DFT results

Ba2SrWO6 (P21) | HSE06 | calculated least direct gap 4.50 eV
barium nickel tantalate (P-3m1) | PBEsol+DMFT at 600 K | magnetic ions' share of the states at the poorer edge of that gap 0.0 %
B2InLaO6 (R-3c) | r²SCAN | formation energy -2.79 eV per atom
KLaSn (Pnma) | r²SCAN | density 4.19 g/cm³ | cohesive energy 3.20 eV/atom
BBe2F3H4 (P-1) | r2SCAN+rVV10 | formation energy -1.62 eV per atom
CaLa3Ni4O12 (P-42m), double counting: following, kelvin: 600 | PBEsol+DMFT at 600 K | magnetic ions' share of the states at the poorer edge of the gap by DMFT, taken as 0 if there is no gap or a wide band sets it 0.0 %
F6K2V (C2/m) | r2SCAN+U (remark: the magnetic order is undecided) | largest atomic moment 0.78 μB | magnetisation 0.09 T | lead of parallel spins over the best other order 0.0 meV per magnetic atom
Cd2I6Zn (Pm), spin-restricted | r2SCAN+rVV10 | volume 36.0 Å³ per atom
potassium fluoride (Pm-3m) | HSE06 | calculated least direct gap 8.95 eV; vs experiment: KF (rocksalt, Fm-3m): band gap 10.7 eV
NiTe6Zr3 (P-1) | r²SCAN | formation energy -0.94 eV per atom
MgMoN2 (P63/mmc) | r²SCAN | density 6.26 g/cm³ | energy above competing phases 89 meV/atom | cohesive energy 5.21 eV/atom
BeCuSb (F-43m) | r²SCAN | magnetic moment 0.00 μB per atom
TlLaS2 (R-3m) | HSE06 | calculated least direct gap 3.20 eV
BeCoO2 (P41212) | r2SCAN+U | volume 9.3 Å³ per atom
Li3S4V (I-42m) | r²SCAN | volume 19.6 Å³ per atom
Ac2Se3Sn (P-4m2) | HSE06 | calculated least direct gap 0.57 eV | density 7.61 g/cm³ | energy above competing phases 143 meV/atom
Cr5Ir2Si (Pmm2) | GGA-PBE | formation energy -0.16 eV per atom
Fe2HfN3 (R3m) | r²SCAN | largest atomic moment 3.24 μB | magnetisation 0.00 T | size of the spin polarisation at Fermi level 0.0 %
GeHf3O8 (Pca21), compare: mixture | LDA | volume in LDA 10.34 Å³ per atom | formation energy in LDA -3.378 eV per atom
FeHfO3 (Pnma) | r2SCAN+U | volume 11.5 Å³ per atom
ZrFe4P2H (Pmn21) | r²SCAN | volume 11.4 Å³ per atom
Co5Si3Ta4 (Amm2) | r²SCAN | largest atomic moment 0.14 μB | magnetisation 0.06 T | size of the spin polarisation at Fermi level 5 % | lead of parallel spins over the best other order 4 meV per magnetic atom
BaFeNd2O5 (I4/mcm) | r2SCAN+U | formation energy -3.05 eV per atom
K2SiTe4Zn (I-42m) | r²SCAN | density 4.40 g/cm³ | energy above competing phases 1 meV/atom | cohesive energy 2.86 eV/atom